Simulation summary

Q: What does DFT-PBE give for a Li₃Zn₂SbO₆(010) slab (C2/m) (4.6 Å film)?
A: The E_vac − E_CBM is 3.4 eV.

Task: estimate the DFT-PBE result for arsenic at the tellurium position (AsTe) in a sheet of ordered AlTe₀.₅Se₀.₅ (1 in 9) (remark: doubtful).
Answer: E_vac − E_CBM 5.0 eV